Calculated properties

DFT (r2SCAN) gives SrSn2As2 in No. 166 a −Re(ε)/Im(ε) at a wavelength of 532 nm of 0.00, a reflectance at 532 nm of 46 % and a daylight transmittance at a film thickness of 10 nm of 25 %.